According to r2SCAN, Mo replacing Co at the coincident-site interface formed by Si-terminated CoSi2(111) and Ru(0001) (most open Co lattice site, one substitutional solute per 0.86 nm² of interface, 7:13 surface-cell coincidence, 5.2° rotation between lattices, Ru strain 2% / 2%) (remark: not checked against measurements; an idealized interface, with no sites tried inside the Ru) has a segregation energy from its most stable form, off the lattice sites beside an empty Co site, in bulk CoSi2 (negative if bound) of -1.68 eV.